Formula & Space group & Theory & Plasma frequency [eV] & RMS Fermi velocity [×10⁵ m/s] & λ × ρ$_0$ [×10⁻¹⁶ Ω m²] & Lowest plasma frequency ω$_p$ [eV] & Highest plasma frequency ω$_p$ in any direction [eV] & Resistivity × MFP along the best axis [×10⁻¹⁶ Ω m²] \\
\hline
Er$_5$Sb$_3$ & P6$_3$/mcm & r2SCAN+rVV10 & 2.75 & 3.34 & 24.1 & 2.28 & 3.50 & 16.2 \\
SnAuNaTe$_2$ & P2/c & r2SCAN+rVV10 & 1.35 & 4.71 & 142 & 0.65 & 2.12 & 62.0 \\
Al$_2$Au$_2$Ag & P4/mbm & DFT (r2SCAN) & 6.40 & 9.86 & 12.7 & 5.95 & 7.23 & 10.2 \\
V8Ga4CN3 & P-3m1 & DFT (r2SCAN) & 2.86 & 2.32 & 15.6 & 1.06 & 3.42 & 11.2 \\
Ag$_3$GeTe$_4$ & I$\bar{4}$2m & r2SCAN+rVV10 & 2.68 & 3.77 & 28.2 & 2.63 & 2.71 & 26.8 \\
Pd$_8$V$_2$Sb & C2/m & DFT (r2SCAN) & 2.10 & 2.04 & 24.9 & 1.98 & 2.22 & 22.7 \\
Ru$_2$Nb$_2$La & I4/mmm & DFT (r2SCAN) & 3.76 & 3.93 & 14.4 & 3.25 & 4.00 & 13.3 \\
In$_2$PtPd$_6$ & Fmmm & DFT (r2SCAN) & 5.67 & 6.71 & 10.7 & 5.39 & 5.98 & 9.91 \\